Within DFT-r2SCAN, Zr2RhGa8 (P4/mmm) is found to have a calculated bandgap of 0.0 eV. Li2Ta3N5 (C2/m) was studied in DFT-r2SCAN, where its partial DOS of Ta 5d states at E_F per eV and Ta atom equals 0.35 and its partial DOS of N 2p states at E_F per eV and N atom equals 0.077. Within DFT-r2SCAN, CaCu4Si2 (Cmmm) is found to have a Cu–Si nearest-neighbor distance of 2.34 Å and a Ca–Si nearest-neighbor distance of 3.11 Å. Ti12In3Bi (Pmmm) was studied in DFT-r2SCAN, where its formation energy equals -0.2 eV per atom. Within r²SCAN+rVV10, NaSbF4 (P2_1/c) is found to have a hole mass along the b-axis of 2.1 m_e, an effective hole mass along a direction tilted 3° from the normal to the b–c plane of 2.1 m_e and a hole band mass in a direction inclined at 3° to [001] of 12 m_e. LaCuAl (C2/m) was studied in DFT-r2SCAN, where its spectral extent of optical hyperbolicity equals 0.00 eV and its mean interband ε″ (800–2500 nm) equals 35. Within DFT-r2SCAN, Na3Ce2PrS6 (C2/m) is found to have a total magnetic moment without the Pr 4f contribution of 2 μB per formula unit and a magnetization excluding the Pr 4f moments of 0.078 T. UNi4Sn (F-43m) was studied in DFT-r2SCAN, where its Sn 5s orbital occupancy per atom equals 1.2, its occupied Sn 5s band center relative to the Fermi level equals -8.25 eV, its Sn 5p orbital occupancy per atom equals 2.6 and its occupied Sn 5p band center relative to the Fermi level equals -3.96 eV. Within DFT-r2SCAN, Ti8ZnSb2 (C2/m) is found to have an EFG V_zz (Zn) of -1.14 ×10²¹ V/m², a η_Q(Zn) of 0.20, a magnitude of e²qQ/h at the Zn site of 3.35 MHz, a highest NQR transition frequency for Zn of 0.998 MHz, an EFG V_zz (Sb) of 6.11 ×10²¹ V/m² and a η_Q(Sb) of 0.27. C5H2Cl2N4 (P2_12_12_1) was studied in r²SCAN+rVV10, where its average Bader volume of C equals 7.4 Å3, its average Bader volume of H equals 4.0 Å3, its average Bader volume of N equals 15.5 Å3 and its average Bader volume of Cl equals 29.9 Å3. SrCu8As4 (I4/m) was studied in DFT-r2SCAN, where its Cu–As nearest-neighbor distance equals 2.42 Å and its Sr–As nearest-neighbor distance equals 3.32 Å. Within DFT-r2SCAN, Nb5Rh6Sn (Cmmm) is found to have a volume per atom of 16 Å³/atom. Ca2Ag3AlGe4 (P-4m2) was studied in DFT-r2SCAN, where its plasma frequency equals 4.63 eV, its v_F,rms equals 8.32 ×10⁵ m/s, its ρ_0λ product equals 20.5 ×10⁻¹⁶ Ω m², its lowest plasma frequency ω_p equals 1.50 eV, its largest intraband plasma frequency equals 5.57 eV and its ρ × λ (best axis) equals 14.4 ×10⁻¹⁶ Ω m². KWO2F3 (Imma) was studied in DFT-r2SCAN, where its average Bader volume of K equals 22.2 Å3, its average Bader volume of W equals 9.2 Å3, its average Bader volume of O equals 18.2 Å3 and its average Bader volume of F equals 15.2 Å3. Within r²SCAN+rVV10, Rb3ScS3 (C2/m) is found to have an average partial charge on rubidium by Bader partitioning of 0.81 e, an average partial charge on scandium by Bader partitioning of 1.78 e and an average partial charge on sulfur by Bader partitioning of -1.40 e. La2Rh4AlSi3 (P-4m2) was studied in DFT-r2SCAN, where its bulk modulus B equals 145 GPa.